First-principles data

Compound, Symmetry, System, Functional, Result
cubic W, "Im-3m, #229", "randomly distributed substitutional Zr on W sites, 3.0 defects per 100 lattice sites", r²SCAN on PBEsol geometries, rough share of the projected density of states at the Fermi level (on W) 98 %; rough share of the projected density of states at the Fermi level (on Zr) 2 %
Mo, Im-3m, "randomly placed Cu atoms on Mo sites, 3.0 per 100 lattice sites", r²SCAN on PBEsol geometries, rough share of the projected density of states at the Fermi level (on Mo) 98 %; rough share of the projected density of states at the Fermi level (on Cu) 2 %